Computed values

gaseous CI2 by ωB97M(2)//PBE0-D3(BJ) → energy of the triplet relative to the singlet 34.6 kJ/mol
gaseous CoH(CH3O)(CO)2(NO) by PBE0-D3(BJ)//ωB97X-D3(BJ) (remark: spin-contaminated; a species has a lower, rearranged form) → energy of the triplet relative to the singlet 28.5 kJ/mol
gaseous CoH(NH2)(CO)2(NO) by r²SCAN-D4//ωB97X-D3(BJ) (remark: spin-contaminated; a species has a lower, rearranged form) → energy of the triplet relative to the singlet 62.9 kJ/mol
gaseous [W(NMe2)5]2 by ωB97M-V//PBE0-D3(BJ) (remark: spin-contaminated; a ground state's spin is unsure) → energy of the triplet relative to the singlet 0.0 kJ/mol
gaseous Mo(OMe)4 by ωB97M(2)//PBE0-D3(BJ) (remark: a ground state's spin is unsure) → energy of the triplet relative to the singlet 14.1 kJ/mol